{"formula": "Pb2FeNbO6", "sg": "P4/mmm", "case": "-2.4% biaxial strain in the (001) plane", "xc": "DFT-PBE", "remark": "not the ground state", "volume [Å³/atom]": 12.8}
{"formula": "ordered Sn0.5Ge0.5O", "sg": "No. 8", "xc": "DFT-r2SCAN", "remark": "doubtful: it includes the strain energy of another functional's geometry", "formation energy [eV/atom]": -1.13}